{"compound": "CaMgZn2Al", "space_group": "#119", "system": "ε_biax = +1.5% in the (001) plane, all other strains zero", "method": "hybrid DFT (HSE06)", "N(E) within ~0.2 eV of EF [states/eV per atom]": 0.406, "strain energy [meV per atom]": 3.070, "mean in-plane normal stress in the tension-positive convention [GPa]": 1.485}
{"compound": "RuCuAl", "space_group": "P4/nmm", "method": "DFT (r2SCAN)", "remark": "without LO-TO splitting", "top zone-centre optical mode [cm-1]": 332}
{"compound": "Sr2PtO4", "space_group": "#74", "method": "DFT (PBEsol)", "harmonic mean of the directional hole effective masses [m₀]": 1.727, "shear modulus (VRH average) [GPa]": 17.67, "isotropic Young's modulus in the Voigt–Reuss–Hill (VRH) scheme [GPa]": 49.98, "Hill-averaged Poisson ratio": 0.415, "longitudinal wave velocity of the polycrystalline aggregate [km s⁻¹]": 4.302}
{"compound": "ordered MgSn0.75Ge0.25Sb2", "space_group": "#1", "method": "hybrid DFT (HSE06)", "theoretical minimum vertical band gap [eV]": 0.975}
{"compound": "MoRh", "space_group": "#187", "method": "DFT (LDA)", "N(E) within ~0.2 eV of EF [states/eV per atom]": 0.905, "average Fermi velocity [10⁵ m/s]": 5.033}
{"compound": "HgAlSF", "space_group": "#156", "method": "vdW-DF3-opt2", "conduction-band effective mass [m₀]": 0.33}
{"compound": "ordered Mg0.5Zn0.5Se", "space_group": "#156", "method": "DFT (PBEsol)", "wavenumber of the lowest-lying optical phonon at the Brillouin zone centre (negative if imaginary) [cm-1]": 50.17, "mean clamped-ion dielectric constant": 6.024, "polarization-averaged long-wavelength refractive index": 2.454}
{"compound": "AgCu2AlS4", "space_group": "#121", "method": "hybrid DFT (HSE06)", "theoretical energy gap [eV]": 0.0}